GAM predicts that ZnSb2 (Pna21) has a formation energy from the elements of 0.02 eV atom⁻¹.

optB86b-vdW predicts that SnPb4S2Te3 (Cm) has a formation energy from the elements of -0.48 eV atom⁻¹.

RPA@r2SCAN predicts that Ta2WB4 (Immm) has a formation energy from the elements of -0.55 eV atom⁻¹.

N12 gives SrAg2Se2 (I4/mmm) a formation energy from the elements of -0.70 eV atom⁻¹.

optB86b-vdW predicts that Rb2PdHg2Cl8 (C2/m) (remark: doubtful: it includes the strain energy of another functional's geometry) has a formation energy from the elements of -1.20 eV atom⁻¹.

SevenNet-l3i5 (machine-learned potential) gives ZrNbWN3 (P-3m1) a formation energy from the elements of -0.96 eV atom⁻¹.

r2SCAN meta-GGA predicts that TiO (P-6m2) has a formation energy from the elements of -2.73 eV atom⁻¹. In the lab, TiO (phase not stated) shows a formation enthalpy of -518.4 kJ/mol (298 K).

DFT-LDA predicts that Cd2Hg5Te7 (R3m) (remark: doubtful: it includes the strain energy of another functional's geometry) has a formation energy from the elements of -0.19 eV atom⁻¹.

DFT (PBEsol) gives Ti3NbN4 (I4/mmm) a formation energy from the elements of -1.74 eV atom⁻¹.

PET-OMat-S (machine-learned potential) predicts that Sn5PbTe6 (P-31m) has a formation energy from the elements of -0.28 eV atom⁻¹.

MS2 predicts that MgGaAlSeSTe2 (P1) (remark: doubtful: it includes the strain energy of another functional's geometry) has a formation energy from the elements of -0.80 eV atom⁻¹.

DFT (PBEsol) predicts that TiCuAl2 (P4/mmm) has a formation energy from the elements of -0.40 eV atom⁻¹.

HSE06 hybrid DFT gives Ti2InB2 (Cmmm) a formation energy from the elements of -0.71 eV atom⁻¹.

DFT (PBEsol) gives Fe4AsP (Imma) (remark: not the ground state; doubtful: it relaxed to a cell whose proportions differ from the given one's by over 8%) a formation energy from the elements of -0.29 eV atom⁻¹.

DFT-LDA predicts that KRb2P (Fm-3m) (remark: doubtful: it includes the strain energy of another functional's geometry) has a formation energy from the elements of -0.27 eV atom⁻¹.

WC predicts that Cu5InGe (P4/mmm) (remark: doubtful: it includes the strain energy of another functional's geometry) has a formation energy from the elements of 0.13 eV atom⁻¹.